DFT results

According to r²SCAN molecular dynamics, one impact of a neutral 25 eV Ar atom on β-Si3N4(0001) with 6.0 NH2 and 6.0 NH per nm², after 4.0 exchanges per nm² of NH2 for F (incident along the normal, on a line that passes 1.43 Å from F 0.2 Å below the top and 1.64 Å from H 0.8 Å below the top, slab at 0 K, depths below the host's highest atom, negative above it) (remark: one trajectory, not a mean) has a kinetic energy of the projectile (at 41.9 fs) of 1.40 eV, a kinetic energy of the projectile (at 64.4 fs) of 1.48 eV, a kinetic energy of the projectile (at 120.1 fs) of 1.04 eV, a kinetic energy of the projectile (at 165.5 fs) of 1.93 eV, a kinetic energy of the projectile (at 202.3 fs) of 2.67 eV and a kinetic energy of the projectile (at 237 fs) of 2.71 eV.